First-principles data

LDA gives TaRuZnNi (Pmmm) an E_f of -0.2 eV/atom.
r2SCAN+D3(BJ)-ATM predicts that Sc3Cu2Zn (P4/mmm) has an E_f of -0.3 eV/atom.
HSE06 gives ordered YAgSe1.5S0.5 (#8) an E_f of -1.5 eV/atom.
PBEsol gives MoPd6Zn (#123) an E_f of -0.2 eV/atom.
LDA gives CdB2SiO6 (#148) (remark: doubtful: it includes the strain energy of another functional's geometry) an E_f of -2.6 eV/atom.
LDA predicts that ordered AlAs0.25Sb0.75 (#156) has an E_f of -0.2 eV/atom.
PBEsol gives Ta2W3Ni (R-3m) an E_f of 0.0 eV/atom.
r2SCAN predicts that MgZrPtAg (#216) has an E_f of -0.6 eV/atom.
PET-OMAD-S (machine-learned potential) predicts that CuIn2PSe2 (I-4m2) has an E_f of -0.3 eV/atom.
PBEsol predicts that MoGeSi (#12) has an E_f of -0.4 eV/atom.
PET-OMAD-S (machine-learned potential) predicts that Ga2Al4PNAs4 (#8) has an E_f of -0.4 eV/atom.
rev-vdW-DF2 gives Ge4C (#160) (remark: doubtful: it includes the strain energy of another functional's geometry) an E_f of 0.5 eV/atom.
PBEsol predicts that ordered Zn0.5Cd0.5Se0.5Te0.25S0.25 (#1) has an E_f of -0.6 eV/atom.
BEEF-vdW predicts that CaAg3Zn2 (#191) (remark: doubtful: it includes the strain energy of another functional's geometry) has an E_f of -0.1 eV/atom.
r2SCAN+D3(BJ) gives BaIn2O4 (P6322) (remark: doubtful: it includes the strain energy of another functional's geometry) an E_f of -2.0 eV/atom.
SevenNet-l3i5 (machine-learned potential) predicts that Be3MgS2Se2 (R3m) has an E_f of -0.9 eV/atom.
r2SCAN predicts that GdAlO3 (R-3c) has an E_f of -3.6 eV/atom. Experimentally, GdAlO3 (perovskite, Pnma) has a formation enthalpy of -1785 kJ/mol (298 K).
r2SCAN gives Ba2SiF8 (#12) an E_f of -3.9 eV/atom.
LDA predicts that Bi3AsSe3Te3 (R3m) has an E_f of -0.2 eV/atom.
r2SCAN gives VNi (P4/mmm) an E_f of -0.2 eV/atom.
rMS-RPBEl predicts that ScHf3Ta2 (#189) has an E_f of 0.2 eV/atom.
WC predicts that Ca2SnTe3 (#71) (remark: doubtful: it includes the strain energy of another functional's geometry) has an E_f of -1.2 eV/atom.
PET-OMat-S (machine-learned potential) gives ordered Mg0.8Zn0.2Te (#119) an E_f of -0.8 eV/atom.
SevenNet-l3i5 (machine-learned potential) predicts that Na2N3I (P4/mbm) has an E_f of -0.5 eV/atom.